Within HSE06, Zn5In2S8 in I-4m2 is found to have an electronic part of the relative permittivity (εel) of 5.28, a real part of the refractive index of 2.30, a birefringence δ of 0.007, a R (below Eg) of 0.155 and a high-frequency polarizability α∞ of 45.5 Å³ per formula unit.